DFT results

| compound | system | method | remark | vertical level above the valence band of monoclinic HfO2, charge +2 to +1 [eV] | vertical level above the valence band of monoclinic HfO2, charge +1 to +2 [eV] | 1D configuration coordinate offset ΔQ, charge states +2/+1 [amu^½ Å] |
|---|---|---|---|---|---|---|
| O vacancy near the monoclinic-HfO2(001)/amorphous-SiO2 interface | interface 2 + 3.5 Å into m-HfO2, 3 hafnium neighbours | HSE06 | one site in one model; the defect moves or rebonds away from this site; a nearby site is lower; a lower state of another sort isn't counted; this method missed its lab check; includes rebonding | 4.88 | 2.16 | 11.8 |